At the HSE06 + one-dimensional multiphonon theory level, the point defect Yᵢ in Si (silicon) (total spin moment of 0 μB in the +3 charge state and 1 μB in the +2 charge state) (remark: other routes probably dominate; such values missed their lab check badly, and real capture can be far faster) shows a σ_p (direct multiphonon, 300 K, q = +2) of 8e-20 cm², a σ_p (direct multiphonon, 150 K, q = +2) of 5.4e-21 cm², a σ_p (direct multiphonon, 450 K, q = +2) of 3.3e-19 cm², a hole capture coefficient C_p at 300 K by direct multiphonon capture, initial charge state +2 of 1.2e-12 cm³/s and an apparent activation energy E_σ for hole capture at charge +2, from the cross-section near 300 K of 0.10 eV.
At the LAK on r2SCAN geometries level, a Ga atom (bonded to 5 O; 2.63 Å from the defect) at interstitial H (charge -1; as a hydroxyl; nearest metals Ga at 2.5 Å, Ga at 2.6 Å, Ga at 2.6 Å, In at 2.9 Å and In at 2.9 Å) in amorphous multicomponent oxide with In, Ga and Zn cations in a mole ratio of 2:3:1 (remark: such values missed their lab check; a learned potential made the glass; it may ionize in a larger cell; metals trap two of the electrons, and in HSE06 such forms are almost never as stable as charge +1; the sign means little, as η is near 1) shows a quadrupole interaction constant C_Q of the ⁷¹Ga nucleus of 25.9 MHz.
According to RPBE ΔSCF on r2SCAN+rVV10 geometries, a surface Ti atom (bonded to 8 Si, and to N of the adsorbate; 0.1 Å above the adsorbate-free surface's top heavy atom) beside intact adsorbed HNMe2 on bare C54-TiSi2(001) (coverage 0.64 per nm²) (remark: its lab check passed, but had no case like this; the thin slab distorts; the surface is metastable, as it has a lower form) has a Ti 2p3/2 core-level shift with respect to the substrate line of 0.64 eV.
According to optB88-vdW//rev-vdW-DF2, decomposition of surface-bound Ru(CH₃C(CH)C(CH₂)CH₃) to adsorbed Ru and adsorbed CH₃C(CH)C(CH₂)CH₃ on ruthenium (101̄5) (remark: this method puts whole depositions too far uphill) has a ΔE_rxn (species adsorbed separately) of 0.23 eV.
According to HSE06, beta-NbPt₃ (r2SCAN-relaxed structure, a < b < c) has a ρλ product (constant mean free path, from the direction-averaged conductivity) of 26.5 ×10⁻¹⁶ Ω m².
At the transition-state theory on ωB97M-V//r2SCAN+rVV10 level, the reaction iPrOH → OiPr* + H* (by O-H scission, opening one of the surface's Si-O bonds; iPrOH = isopropanol) on amorphous SiO₂ with a methylated surface, used as a model of SiOCH, having 2.8 Si-CH₃ and 1.4 OH per square nanometer (1.45 nm² surface unit cell, gas-phase pressure of 10 Pa) (remark: r2SCAN+rVV10 missed its lab check on sticking probabilities; one patch of a glass that a learned potential made; the product can fall back, so it assumes a further step that takes 1 s; the slab may have a lower form; with estimated vibrations) shows a log10 of the site-normalized net reaction rate in s⁻¹ at 150 °C, with competing channels neglected of -12.7, a log10 of the site-normalized net reaction rate in s⁻¹ at 250 °C, with competing channels neglected of -13.0, a log10 of the site-normalized net reaction rate in s⁻¹ at 350 °C, with competing channels neglected of -13.3 and a log10 of the site-normalized net reaction rate in s⁻¹ at 450 °C, with competing channels neglected of -13.4.
According to r²SCAN, an O atom (bonded to 1 In, 1 Ga and 1 Zn; 2.46 Å from the defect) at an O vacancy holding two H (charge +2; as one H on metal and a hydroxyl; the missing O was bonded to 2 In, 1 Ga and 1 Zn; nearest metals Ga at 1.9 Å, In at 2.2 Å, In at 2.6 Å, Zn at 2.6 Å and Zn at 3.5 Å) in a-InGaZnO₄ at a low density of 4.75 g/cm³ (remark: such values missed their lab check; a learned potential made the glass) has a ¹⁷O NMR quadrupolar coupling parameter C_Q of 5.68 MHz and a quadrupole asymmetry parameter η of 0.22.
According to scalar-relativistic Hartree-Fock, a single gas-phase pair of neutral Cl and Nb atoms (CM-frame energies, classical scattering off the repulsive wall of the lowest electronic state found) (remark: not checked against measurements) has a momentum transfer cross-section σ_mt at a collision energy of 100 eV of 4.10 Å², a momentum transfer cross-section σ_mt at a collision energy of 300 eV of 2.46 Å², a momentum transfer cross-section σ_mt at a collision energy of 1000 eV of 1.22 Å² and a momentum transfer cross-section σ_mt at a collision energy of 3000 eV of 0.582 Å².